Calculated properties

half-Heusler TiPtGe [F-43m] by PBEsol+DMFT -> largest local d moment surviving at long times in the paramagnet 0.000 μB, maximum short-time (τ = 0) d-shell moment 1.573 μB
CaCsP [P4/nmm], -1% equibiaxial strain in (001) by PBEsol -> minimum optical phonon frequency ω_min at the Γ point (imaginary modes negative) 50.65 cm-1, orientationally averaged electronic relative permittivity εr,∞ 6.030, n_avg (long-wavelength limit, mean over directions) 2.456, signed birefringence (nε − nω) 0.002